DFT results

formula & space group & case & method & magnetization M [μ_B/atom] \\
\hline
siderite (FeCO$_3$) & - & (11$\bar{2}$0)-plane biaxial strain: +2% & DFT-LDA & 0.8 \\
RuCoNi$_2$ & Cc & +1.2% [100] uniaxial strain & DFT (PBE) & 0.8 \\
GdB$_5$C & P4mm & - & SCAN & 1.0 \\
K$_2$MnF$_6$ & P6$_3$mc & - & r2SCAN meta-GGA & 0.3 \\